Sr3Bi2O8 (R-3m, #166), on the lattice of Sr3V2O8; HSE06; theoretical band gap: 3.00 eV
Mg2Ga2S5 (P-3m1, #164), +2% biaxial strain in the (0001) plane; HSE06+D3; theoretical band gap: 2.21 eV
Ca2NiN2 (C2/m), -1% uniaxial strain along [010]; HSE06 (remark: doubtful); theoretical band gap: 0.65 eV
TiMo3 (Fm-3m, #225), +2% biaxial strain in the (111) plane; BEEF-vdW; theoretical band gap: 0.00 eV
Cd5BeSe4Te2 (P3m1, #156); HSE06; theoretical band gap: 1.00 eV
MoPdGe2Si2 (R-3m, #166); PBEsol; theoretical band gap: 0.00 eV
C4H5NO4S (P-1, #2); HISS; theoretical band gap: 5.40 eV
YNi4GaAl2 (R-3m); PBEsol; theoretical band gap: 0.00 eV
CH3F2NOS (P-1, #2), +2% biaxial strain in the (100) plane, other dimensions held; HISS; theoretical band gap: 7.87 eV
Ba6Pd5O15 (R32, #155); HSE12s (remark: doubtful: a missing or small moment may come from starting with too little spin, or none); theoretical band gap: 1.61 eV
Cd3Hg2Zn3S8 (P3m1); HSE06; theoretical band gap: 1.61 eV
LiVPtZn (F-43m, #216); HSE12+SOC; theoretical band gap: 0.82 eV